{"compound": "Rb₂TcF₆", "space_group": "P3̄m1", "method": "r²SCAN-L", "remark": "doubtful: the average over energy may be far from the value at the Fermi level itself, and can even change the other way", "density of states within about 0.2 eV of the Fermi energy [states/eV per atom]": 1.792}
{"compound": "L21 Ni₂CuSn", "system": "+4.5% shear strain between [110] and [001]", "method": "HSE06", "density of states within about 0.2 eV of the Fermi energy [states/eV per atom]": 0.367, "Fermi velocity averaged over the Fermi surface [10⁵ m/s]": 9.050, "strain energy [meV/atom]": 8.007, "tangential stress [GPa]": 4.384}
{"compound": "ordered Hf₀.₅Zr₀.₅", "space_group": "P6̄m2", "system": "+2% biaxial strain in the (0001) plane", "method": "rSCAN", "density of states within about 0.2 eV of the Fermi energy [states/eV per atom]": 0.767, "Fermi velocity averaged over the Fermi surface [10⁵ m/s]": 3.851, "strain energy [meV/atom]": 10.86, "mean in-plane stress σ∥ (positive = tensile) [GPa]": 3.764}
{"compound": "AlBiS", "space_group": "Cmc2₁", "system": "-2% biaxial strain in the (001) plane", "method": "PBEsol", "density of states within about 0.2 eV of the Fermi energy [states/eV per atom]": 0.127, "mean in-plane stress σ∥ (positive = tensile) [GPa]": -2.000}
{"compound": "ZrNb₂N", "space_group": "P4/nmm", "method": "PBEsol+SOC", "density of states within about 0.2 eV of the Fermi energy [states/eV per atom]": 0.732}
{"compound": "CaLaIrAu", "space_group": "Amm2", "system": "on the lattice of CaLaIrNi", "method": "PBEsol", "density of states within about 0.2 eV of the Fermi energy [states/eV per atom]": 0.539, "Fermi velocity averaged over the Fermi surface [10⁵ m/s]": 4.354}
{"compound": "ZrMo₂Se₄Te₂", "space_group": "Cm", "system": "-1.5% biaxial strain in the (010) plane", "method": "rVV10", "density of states within about 0.2 eV of the Fermi energy [states/eV per atom]": 0.525, "strain energy [meV/atom]": 1.997, "mean in-plane stress σ∥ (positive = tensile) [GPa]": -0.832}
{"compound": "Nb₅Sn", "space_group": "Cmmm", "method": "LDA", "density of states within about 0.2 eV of the Fermi energy [states/eV per atom]": 0.861}